Simulation summary

With GGA-PBEsol, we obtain for Mn3PtPdNi7 (Pmmm) (at 3 GPa) a net moment of 1.18 μB per atom. Calculations on half-Heusler NiYSb (-0.8% biaxial strain parallel to (001)) with LDA (remark: doubtful: the gap is so narrow that the bands may be inverted) yield a hole mass (harmonic mean over directions) of 0.276 m_e.